| compound | case | theory | remark | activation energy for molecular desorption from the Arrhenius equation at 250 °C [eV] | lg(k_des/s⁻¹), molecular desorption, T = 150 °C | lg(k_des/s⁻¹), molecular desorption, T = 250 °C | lg(k_des/s⁻¹), molecular desorption, T = 350 °C | lg(k_des/s⁻¹), molecular desorption, T = 450 °C |
|---|---|---|---|---|---|---|---|---|
| β-Si3N4(0001) with 6.0 OH/nm² and 6.0 NH/nm² | bis(ethylcyclopentadienyl)ruthenium adsorbed, lateral cell area: 1.50 nm² | transition-state theory on HSE06-D3(BJ)//r2SCAN+rVV10 | not checked against measurements; the slab has a lower form | 0.83 | 7.9 | 9.8 | 11.1 | 12.0 |